{"formula": "baddeleyite-type hafnium oxide", "case": "defect pair of hafnium-site scandium and a copper interstitial (Sc_Hf–Cu_i), M_tot = 0 μ_B at q = 0, M_tot = 1 μ_B at q = -1, metastable state at q = 0", "xc": "HSE06", "remark": "one charge is never the lowest (negative U)", "(0/1−) charge transition level above the VBM [eV]": 5.17, "(0/1−) charge transition level below the CBM [eV]": 0.55}